DFT results

trigonal Pd2TaP2 (P-3m1) by PET-OMat-S (machine-learned potential) (remark: without LO-TO splitting) -> top zone-centre optical mode 320 cm^-1
rhombohedral GaIn4PAs4 (R3m), +3% biaxial strain in the (0001) plane by hybrid DFT (HSE06) -> calculated band gap Eg 0.30 eV
TiGeO4 (I-4m2), -3% biaxial strain in the (001) plane by hybrid DFT (HSE06) -> strain perpendicular to the (001) plane 3.791 %
Ta3NbN2 (P3m1) by PET-OMat-S (machine-learned potential) (remark: without LO-TO splitting) -> top zone-centre optical mode 559 cm^-1
monoclinic ZnCd2Se3 (Cm) by Stillinger-Weber (force field) -> cell volume per atom 25.9 Å³/atom
tetragonal NiPd2CoFe2 (P4mm) by DFT (r2SCAN) -> lowest q = 0 optical phonon frequency ν_opt (minus sign if imaginary) 81.11 cm^-1
trigonal GaBNP (P3m1), at 4 GPa by hybrid DFT (HSE06) -> calculated min. direct gap 1.540 eV
HfTi2NbN4 (Pmm2), on the lattice of HfZr2NbN4 by HSE12+SOC -> calculated band gap Eg 0.00 eV
triclinic Al2Ag2Se2TeS (P1), at 6 GPa by PBEsol+D3(BJ) -> calculated band gap Eg 1.36 eV
tetragonal TaK2SBr5 (I4mm) by DFT (r2SCAN) (remark: without LO-TO splitting) -> top zone-centre optical mode 477 cm^-1
TiZn5 (Cmmm) by DFT (PBEsol) -> bulk modulus K 107 GPa
triclinic YLaO4 (P1) by MACE-MPA-0 (machine-learned potential) -> bulk modulus K 101 GPa
AuPd2In (P4/mmm) by DFT (r2SCAN) -> Debye temperature (elastic) 275.3 K
orthorhombic Sn4Ag (Ccce) by DFT (PBEsol) -> heat of formation -0.02 eV atom⁻¹
monoclinic AlBN2 (Pm), at 2.5 GPa by r²SCAN+rVV10 (remark: without LO-TO splitting) -> top zone-centre optical mode 1410 cm^-1
tetragonal RuCaO4 (I4_1/a), +0.5% biaxial strain in the (001) plane by PBEsol+DMFT -> maximum dynamically screened moment of a d shell in the paramagnetic state 1.248 μ_B, instantaneous d-shell moment (maximum over sites) 1.937 μ_B